| Compound | Space group | Case | expt. | Functional | Remark | Result |
|---|---|---|---|---|---|---|
| Cu$_{3}$GaGe$_{4}$Y$_{2}$ | C222, orthorhombic | $\mathrm{Ag_{Cu}}$ (4-fold site), sublattice concentration 1/9 | - | DFT (PBEsol) | - | density of states within about 0.4 eV of the Fermi level 0.236 states/eV per atom |
| Cd$_{5}$HgS$_{3}$Se$_{3}$ | Cm, monoclinic | $\mathrm{In_{Cd}}$ (site 1 of 5), sublattice concentration 1/15 | - | DFT-LDA | doubtful: it includes the strain energy of another functional's geometry | substitution energy 0.55 eV |
| Se$_{2}$Te | R$\bar{3}$m, rhombohedral | freestanding sheet, 1L nanosheet | - | rVV10 | - | cleavage energy 0.40 J/m² |
| Ag$_{2}$MgZn(110) slab | Fm$\bar{3}$m, cubic | 6.8 Å thick | - | DFT (PBEsol) | - | surface energy 1.00 J/m² |
| RhInBi | F-43m | Cu substituting for Rh, 1 in 8 | - | r2SCAN meta-GGA | doubtful | substitution energy 0.83 eV |
| AuBa$_{2}$Pd$_{4}$Sn$_{3}$ | C222, orthorhombic | $\mathrm{Al_{Sn}}$ (5-fold site), sublattice concentration 1/9 | - | DFT (PBEsol) | - | density of states within about 0.4 eV of the Fermi level 0.533 states/eV per atom |
| GaNi$_{2}$V(110) slab | P4/mmm, tetragonal | 7.4 Å thick | - | GAM | - | work function 4.32 eV |
| α-germanium monotelluride | - | $\mathrm{Co_{Ge}}$, sublattice concentration 1/16 | - | r2SCAN+rVV10 | - | net spin moment of the cell 3 μB; largest spin moment on one atom 2.345 μB |
| rutile GeO2 | P42/mnm | Ir substituting for Ge, 1 in 16 | - | r2SCAN meta-GGA | doubtful | substitution energy 3.24 eV |
| thortveitite-type indium disilicate | - | $\mathrm{Co_{Si}}$, sublattice concentration 1/8 | - | DFT (PBEsol) | - | net spin moment of the cell 5 μB; largest spin moment on one atom 2.961 μB |
| Au$_{8}$Cu$_{2}$Mn | - | thin (110)-oriented layer, ~8 Å thick, indexed on the ordered crystal's axes, outermost Au replaced by Ag | - | WC | - | calculated band gap 0.00 eV |
| AlClS | C2/m, monoclinic | - | - | DD-r2SCANH | - | calculated widest gap near the Fermi level 6.181 eV; calculated gap between filled and empty levels 6.181 eV |
| Co$_{3}$Mn$_{4}$Rh | I4/mmm, tetragonal | - | - | r2SCAN+rVV10 | - | volume 12.0 Å³ per atom |
| Ag3Cu2Al3 | P3m1 | neutral Al-on-Cu antisite (next to 3 Al and 9 Cu), 32-atom cell, from the pure elements | - | DFT-LDA | doubtful: it includes the strain energy of another functional's geometry | defect formation energy -0.49 eV |
| Bi$_{2}$LaLi$_{2}$Na | C2/m, monoclinic | $\mathrm{Ca_{Na}}$, sublattice concentration 1/4 | - | HSE06 hybrid DFT | doubtful | net spin moment of the cell 0.251 μB; largest spin moment on one atom 0.030 μB |
| AlB$_{2}$Ga$_{2}$P$_{5}$ | Cm, monoclinic | - | - | r2SCAN meta-GGA | - | energy of formation -0.38 eV per atom |
| SrCrO$_{4}$ (strontium chromate) | I4$_{1}$/a, tetragonal | chromium-site vanadium, sublattice concentration 1/4 | undoped SrCrO4 (P21/c): band gap 2.44 eV | DD-RSH-CAM | - | calculated widest gap near the Fermi level 2.850 eV; calculated gap between filled and empty levels 2.247 eV; net spin moment of the cell 1 μB; largest spin moment on one atom 0.337 μB |
| Ta5Ni8 | R-3m | - | - | MACE-MPA-0 (machine-learned potential) | - | bulk modulus 194 GPa |
| Au$_{5}$Ga$_{2}$LaSn | P4/mmm, tetragonal | $\mathrm{Zn_{Ga}}$, sublattice concentration 1/8 | - | r2SCAN meta-GGA | - | substitution energy 0.25 eV |
| Se$_{4}$Ti$_{3}$ | P6$_{3}$/m, hexagonal | $\mathrm{Ga_{Ti}}$, doped with 8.33% gallium | - | r2SCAN meta-GGA | - | density of states within about 0.4 eV of the Fermi level 0.655 states/eV per atom |
| zinc-blende BeS | F-43m | Sn substituting for S, 1 in 16 | - | r2SCAN meta-GGA | - | lattice constant a 4.925 Å; mean distance from the doped site to its 4 nearest neighbours 2.410 Å; change in volume per atom 3.244 % |
| Hf$_{2}$Zn$_{3}$ | - | thin (001)-oriented layer, ≈8 Å thick, Zn → Hg substitution at the outermost Zn sites | - | DFT (PBEsol) | - | density of states within about 0.2 eV of the Fermi level 0.880 states/eV per atom |
| As$_{7}$Ga$_{6}$In | Cm, monoclinic | $\mathrm{P_{As}}$ (site 5 of 7), sublattice concentration 1/21 | - | r2SCAN meta-GGA | - | lattice constant a 6.997 Å; lattice constant b 4.039 Å; lattice constant c 23.27 Å; mean distance from the doped site to its 4 nearest neighbours 2.400 Å; change in volume per atom -0.684 % |
| La2Ir3PdSi4 | P-4m2 | neutral Si vacancy (site 1 of 3), 30-atom cell, from the pure elements | - | DFT (PBEsol) | - | defect formation energy 2.74 eV |
| Sc$_{2}$YZn | P4mm, tetragonal | $\mathrm{H_{i}}$[0], cell size N$_{atoms}$ = 32 | - | r2SCAN meta-GGA | - | density of states within about 0.4 eV of the Fermi level 1.206 states/eV per atom |
| AlGaNSb(010) slab | Cc, monoclinic | 7.5 Å thick | - | optB88-vdW | - | electron affinity 4.04 eV |
| α-germanium monoselenide | - | $\mathrm{Fe_{Ge}}$, sublattice concentration 1/16 | - | SOGGA11 | - | net spin moment of the cell 4 μB; largest spin moment on one atom 3.220 μB |
| AgAuCo$_{2}$Sn$_{4}$ | C2/m, monoclinic | - | - | r2SCAN meta-GGA | - | density 9.599 g/cm³; mean distance to the nearest neighbour 2.614 Å; lattice constant a 12.85 Å; lattice constant b 4.088 Å; lattice constant c 7.089 Å; β of the conventional cell 123.5 ° |
| CdCu$_{2}$S$_{4}$Si | I$\bar{4}$2m, tetragonal | $\mathrm{Tl_{Cd}}$, sublattice concentration 1/5 | - | r2SCAN meta-GGA | - | net spin moment of the cell 1 μB; largest spin moment on one atom 0.159 μB |
| AlCoIrTi | P4mm, tetragonal | - | - | HSE03 | - | calculated band gap 0.00 eV |
| Al$_{2}$NaO$_{6}$Ta | R$\bar{3}$, rhombohedral | - | - | SevenNet-0 (machine-learned potential) | - | energy of formation -2.73 eV per atom |
| GeMn$_{3}$Nb$_{2}$ | P6$_{3}$/mmc, hexagonal | - | - | PBEsol+DMFT | - | largest lasting moment of a d shell in the paramagnet 1.293 μB; largest instantaneous moment of a d shell 2.357 μB; mass enhancement of the quasiparticles 2.615 |